Computed values

Within DFT-r2SCAN, brittle cleavage along a (10-10) sheet of B solutes occupying N lattice sites in TaN (P-6m2) (WC-type structure, 2.95 B per nm² or 1 per 4 primitive surface cells, neutral cell, cleaved between planes 1.70 Å apart, N-terminated on one side and Ta-terminated on the other) (remark: r2SCAN probably overstates the clean faces' magnetism; the guest affects this cut only indirectly) is found to have a rigid decohesion energy at an opening of 2.2 Å of 5.930 J m⁻² and a rigid separation energy in the large-separation limit of 6.159 J m⁻².

Brittle cleavage along a (111) sheet of O solutes occupying Si lattice sites in CoSi2 (Fm-3m) (fluorite-type structure, 2.05 O per nm² (1 per 4 primitive surface cells), charge-neutral cell, cleaved between atomic planes 1.53 Å apart, Si-terminated on both sides) was studied in DFT-r2SCAN (remark: r2SCAN probably overstates the clean faces' magnetism), where its rigid separation energy in the large-separation limit equals 2.954 J m⁻².

Cleavage fracture on (10-11) planes in Sc (P6_3/mmc) (cleaved between atomic layers spaced 2.10 Å apart) was studied in DFT-r2SCAN (remark: a lower, probably false magnetic state was set aside), where its rigid decohesion energy at an opening of 1.05 Å equals 0.906 J m⁻², its rigid decohesion energy at an opening of 1.4 Å equals 1.292 J m⁻², its rigid decohesion energy at an opening of 1.9 Å equals 1.754 J m⁻², its rigid decohesion energy at an opening of 2.6 Å equals 2.205 J m⁻², its rigid decohesion energy at an opening of 3.6 Å equals 2.531 J m⁻² and its rigid separation energy in the large-separation limit equals 2.701 J m⁻².